First-principles data

crystal, symmetry, case, functional, remark, result
Cd3Hg3S5Se, No. 8, -, PBEsol, -, volume 26 Å³/atom
ZrTi3Si3Ge, No. 6, (001) in-plane biaxial strain of +1.2%, PBE, -, density of states within about 0.2 eV of the Fermi level 0.383 states/eV per atom
Sn2STe, -, "atomically thin sheet, in-plane strain: +1%, biaxial", PBEsol, -, theoretical smallest direct gap 0.691 eV
In2GaP3, No. 119, -, PBEsol+D3, -, volume 24 Å³/atom
MoW3Se6Te2, -, "atomically thin sheet, uniaxially strained in-plane by +2%, normal to a shortest lattice vector, remaining dimensions unchanged", r2SCAN, doubtful, ionization potential 5.0 eV
ScYN2, No. 156, -, PBE, -, density 5.122 g/cm³; mean distance to the nearest neighbour 2.344 Å; lattice constant a 3.337 Å; lattice constant c 16.33 Å; mean distance from the Y site to its 6 nearest neighbours 2.404 Å
monoclinic Cu2SnS3, -, (001) in-plane biaxial strain of -1%, PBEsol0, -, theoretical smallest direct gap 1.085 eV
hexagonal GaN, -, (0001) in-plane biaxial strain of +1%, GFN1-xTB (tight binding), -, "energy relative to the unstrained cell 1.710 meV/atom; mean in-plane stress, positive in tension 2.091 GPa"
VFe2Hf, Fm-3m, -, PBEsol, -, density 10.80 g/cm³; mean distance to the nearest neighbour 2.573 Å; lattice constant a 5.942 Å; mean distance from the Hf site to its 8 nearest neighbours 2.573 Å
AgNaCl2, No. 166, -, PBEsol, -, formation energy -1.1 eV/atom
KLaTi2O6, No. 38, (001) in-plane biaxial strain of -2%, PET-MAD-S 1.6 (machine-learned potential), -, volume 12 Å³/atom
Hg3Ga3Se2STe3, -, atomically thin sheet, PBE, doubtful, density of states within about 0.2 eV of the Fermi level 0.226 states/eV per atom
AsI3, R-3, at 1 GPa, PBEsol+D3, -, electron effective mass 0.44 m_e
MgZn3O4, No. 121, -, PBEsol, doubtful, static dielectric constant 9
fluorite-type CoSi2, -, "+2.4% biaxial strain in (001), no Poisson relaxation", GFN1-xTB (tight binding), -, lowest optical phonon at the zone centre (negative if imaginary) 250.6 cm⁻¹
Au3CuSn4, No. 164, uniaxial strain ε = +0.8% along [1-100], PET-MAD-S 1.6 (machine-learned potential), -, volume 22 Å³/atom